## a-InGaZnO4 (low density, 5.53 g/cc), Zn atom (bonded to 5 O at 1.91 to 2.16 Å), quenched structure 3, no defects
r2SCAN results
remark: such values missed their lab check; a learned potential made the glass
⁶⁷Zn quadrupolar coupling constant C_Q: -9.0 MHz
EFG asymmetry parameter η: 0.38

## Si0.5Ge0.5(100)(2×1) surface with one hydrogen atom bonded to each end of every dimer, O atom (in C4H9O; bonded to C, and to Si of the surface) of reacted butanal (turned into C4H9O (with H from the slab, on Si)), surface concentration Γ = 0.82 nm⁻²
r2SCAN ΔSCF on r2SCAN+rVV10 geometries results
remark: one random arrangement of the alloy; other products may be lower
oxygen 1s ionisation energy referred to the adsorbate-free surface's vacuum level after calibration against a single measured line: 536.21 eV